gaseous SnBr3I⁻, doublet, anion of: tribromoiodotin; ωB97X-D3(BJ); distance from the Sn centre to the nearest ligand Br atom: 2.541 Å; longest centre–ligand distance r<sub>max</sub>(Sn–Br): 2.623 Å; tin–iodine distance: 2.864 Å; smallest Br–Sn–Br bond angle: 100 degrees; widest angle at tin between two Sn–Br bonds: 102 degrees; smallest bromine–tin–iodine angle: 104 degrees